Calculated properties

Compound	Case	Theory	Remark	Shortest Rh–Rh bond [Å]	Largest bonded Rh–Rh distance [Å]	Substrate–adsorbate bond distance d(Rh–O) [Å]
bare (111)-oriented rhodium surface	surface Rh atom (bonded to 9 Rh, and to O of the adsorbate; 0.1 Å above the adsorbate-free surface's top heavy atom) beside intact adsorbed WOCl4, coverage 1.01 per nm²	r2SCAN+rVV10	partly dissociated, with a bond stretched by over 18%; at best metastable, as a reacted form is lower	2.61	2.76	2.13